Simulation summary

Q: What does r2SCAN meta-GGA give for the (0001) surface of Cu3In (P63/mmc) (4.3 Å film)?
A: The mean distance to the closest neighbouring atom is 2.584 Å, the slab thickness between the outermost nuclei is 2.788 Å and the smallest interatomic separation is 2.528 Å.

Task: estimate the r2SCAN meta-GGA result for the YTi6Sn4(10-11) surface (#166) (film 14.5 angstroms in thickness).
Answer: mean distance to the closest neighbouring atom 2.820 Å, slab thickness between the outermost nuclei 12.88 Å and smallest interatomic separation 2.772 Å

Task: estimate the r2SCAN meta-GGA result for the V8Ir(110) surface (#139) (film 12.6 angstroms in thickness).
Answer: mean distance to the closest neighbouring atom 2.533 Å, slab thickness between the outermost nuclei 10.53 Å and smallest interatomic separation 2.496 Å

Q: What does HSE06 hybrid DFT give for the (0001) surface of YLuO3 (R-3) (9.9 Å film)?
A: The mean distance to the closest neighbouring atom is 2.152 Å, the slab thickness between the outermost nuclei is 8.508 Å and the smallest interatomic separation is 2.057 Å.

Task: estimate the DFT (PBEsol) result for the (100) surface of Y3Co (Pnma) (10.3 Å film).
Answer: mean distance to the closest neighbouring atom 2.651 Å, slab thickness between the outermost nuclei 8.816 Å and smallest interatomic separation 2.434 Å

Task: estimate the DFT (PBEsol) result for the Np2Rh2In(100) surface (#127) (film 3.7 angstroms in thickness).
Answer: mean distance to the closest neighbouring atom 2.606 Å, slab thickness between the outermost nuclei 2.627 Å and smallest interatomic separation 2.587 Å

Q: What does HSE06 hybrid DFT give for the CsYMnBr6(11-20) surface (#149) (film 7.0 angstroms in thickness)?
A: The mean distance to the closest neighbouring atom is 2.683 Å, the slab thickness between the outermost nuclei is 8.611 Å and the smallest interatomic separation is 2.500 Å.

Q: What does r2SCAN meta-GGA give for the B19 TiAu(100) surface (film 4.6 angstroms in thickness)?
A: The mean distance to the closest neighbouring atom is 2.729 Å, the slab thickness between the outermost nuclei is 2.485 Å and the smallest interatomic separation is 2.729 Å.

Q: What does r2SCAN meta-GGA give for the Ca3Zn2Ge4(010) surface (#12) (film 8.4 angstroms in thickness)?
A: The mean distance to the closest neighbouring atom is 2.663 Å, the slab thickness between the outermost nuclei is 6.689 Å and the smallest interatomic separation is 2.459 Å.

Q: What does HSE06 hybrid DFT give for the Na3BrI2(001) surface (#71) (film 13.3 angstroms in thickness)?
A: The mean distance to the closest neighbouring atom is 3.049 Å, the slab thickness between the outermost nuclei is 11.37 Å and the smallest interatomic separation is 2.897 Å.

Q: What does DFT (PBEsol) give for the RuCo4Ni3(110) surface (#25) (film 6.1 angstroms in thickness)?
A: The mean distance to the closest neighbouring atom is 2.426 Å, the slab thickness between the outermost nuclei is 4.066 Å and the smallest interatomic separation is 2.403 Å.

Task: estimate the r2SCAN meta-GGA result for the Au2Ag3In2(001) surface (#12) (film 13.1 angstroms in thickness).
Answer: mean distance to the closest neighbouring atom 2.893 Å, slab thickness between the outermost nuclei 12.32 Å and smallest interatomic separation 2.874 Å